At the DFT (PBEsol) level, hexagonal Ti2PdN (P63/mmc) shows a volume of 12 Å³ per atom. According to GW (G₀W₀@r2SCAN), monoclinic SbTeCl (C2/m) has a calculated smallest direct gap of 1.784 eV. According to EV93, Ba3SrTa2O9 (P-3m1) (-2% biaxial strain in the (0001) plane) has a mean electronic relative permittivity of 4.215, a long-wavelength refractive index (mean over directions) of 2.053 and a birefringence (extraordinary less ordinary index) of -0.071. At the DFT (PBEsol) level, tetragonal B2AsSb (P-4m2) (uniaxial strain ε = -2.25% along [001]) shows an energy relative to the unstrained cell of 4.970 meV/atom and a uniaxial stress, positive in tension of -4.411 GPa. At the WC level, cubic V3Zn (Pm-3n) (in the V3Au lattice) shows a magnetic moment of 0.4 μB per atom. At the PET-OMat-S (machine-learned potential) level, tetragonal Ta2Mo (P4/nmm) shows a lowest optical phonon at the zone centre (negative if imaginary) of 66.84 cm⁻¹. At the B1WC level, AlBN2 (R3m) (at 3 GPa) shows a calculated band gap of 4.4 eV. At the DFT (PBEsol) level, MnRu2Ga (R-3m) shows a magnetic moment of 0.0 μB per atom. At the HSE06+BSE level, monoclinic LiAlSe2O8 (C2/m) shows a binding energy of the lowest direct exciton of 1.745 eV, an energy of the lowest bright exciton of 4.218 eV and a refractive index at 589 nm with excitons of 1.799. Experiment gives unstrained SrCuO2 (phase not stated) an optical gap of 1.8 eV. At the PBEsol+DMFT level, infinite-layer SrCuO2 (P4/mmm) (under biaxial strain of -0.8% in the (001) plane) shows a calculated band gap of 0.0 eV. At the vdW-DF2 level, tetragonal Ba2O (P4/nmm) shows a density of states within about 0.2 eV of the Fermi level of 0.814 states/eV per atom. According to DFT (PBEsol), trigonal SbGa3P2As2 (P3m1) (at 4 GPa) has a lowest optical phonon at the zone centre (negative if imaginary) of -36.65 cm⁻¹. According to HSE06 hybrid DFT, tetragonal ScZrAuZn (P4mm) has a calculated band gap of 0.0 eV. At the DFT (PBEsol) level, hexagonal Y3CuSnS7 (P63) (+3% biaxial strain in (0001), no Poisson relaxation) shows a static dielectric constant of 18. At the DFT (PBEsol) level, tetragonal VRu2Si (P4/mmm) shows an elastic Debye temperature of 537.9 K. At the r2SCAN meta-GGA level, hcp Fe (P63/mmc) (under biaxial strain of +0.75% in the (11-20) plane) shows a density of states within about 0.2 eV of the Fermi level of 1.170 states/eV per atom, a mean Fermi velocity of 3.784 10⁵ m/s, an energy relative to the unstrained cell of 2.367 meV/atom and a mean in-plane stress, positive in tension of 4.992 GPa. Experimentally, unstrained MnAu2 (tetragonal, I4/mmm) has an ordered moment of 3.04 μB (for Mn, 290 K). According to OFR2, orthorhombic MnAu2 (Immm) (in the MnPt2 lattice) has a density of states within about 0.2 eV of the Fermi level of 0.360 states/eV per atom, a mean Fermi velocity of 7.231 10⁵ m/s, a spin polarisation near the Fermi level of -24.56 % and a largest spin moment on one atom of 3.773 μB. At the r2SCAN meta-GGA level, rhombohedral Hf2NbC2 (R-3m) shows a formation energy of -0.8 eV per atom. According to BEEF-vdW, orthorhombic Al6P5As (C222) (uniaxial strain ε = +1.6% along [010]) has a volume of 21 Å³ per atom. At the rVV10 level, trigonal Ti2SnPtS8 (P3m1) shows a lowest optical phonon at the zone centre (negative if imaginary) of 18.97 cm⁻¹. At the DFT-LDA level, trigonal InSiTe3 (P-31m) (under biaxial strain of +2.4% in the (0001) plane) shows an energy relative to the unstrained cell of 9.510 meV/atom and a mean in-plane stress, positive in tension of 2.098 GPa. At the DFT (PBEsol) level, tetragonal Ta5Pd2 (I4/mmm) (under biaxial strain of +0.8% in the (001) plane) shows a lowest optical phonon at the zone centre (negative if imaginary) of 67.32 cm⁻¹. According to DFT (PBEsol), monoclinic Ag2HgGeS3Te (Cm) has a shear modulus (Hill average) of 15.81 GPa, a Young's modulus (Hill average) of 42.73 GPa, a Poisson's ratio (Hill average) of 0.352, a longitudinal speed of sound in a polycrystal of 3.359 km/s, a transverse speed of sound in a polycrystal of 1.607 km/s and an elastic Debye temperature of 186.1 K. According to r2SCAN meta-GGA, monoclinic NiPtAg2O4 (P2/m) has a volume of 13 Å³ per atom.